Crystal; Space group; Theory; Result
rhombohedral Sr₄Ti₃Nb₂O₁₅; R3̄m, No. 166; r2SCAN; net moment 0.0 μB per atom
orthorhombic HfZr₃Si₅Se; Cmcm, No. 63; r2SCAN; "shear modulus 91 GPa; Young's modulus 222 GPa"
stannite-type copper zinc silicon selenide; -; r2SCAN; volume 21 Å³ per atom
BAsO4; C2221; r2SCAN; "shear modulus 56.3 GPa; Young's modulus 123 GPa"